Computed values

| crystal | symmetry | system | method | remark | ¹⁷O A_iso [MHz] | A_dip(¹⁷O) (A∥ = A_iso + 2A_dip) [MHz] |
|---|---|---|---|---|---|---|
| hafnium oxide HfO2 | Pca2_1, orthorhombic | Mg-on-Hf substitution adjacent to a La-on-Hf substitution (Mg_Hf–La_Hf), charge 0, spin 1/2, about C1 symmetry, nucleus: O with 3 Hf at 2.05 to 2.24 Å, 2.48 Å from the atom with the most spin | r2SCAN on HSE06 geometries | the electron may be partly the host's own; in a test radical the isotropic part was over 25% off the all-electron value | -29.2 | -23.3 |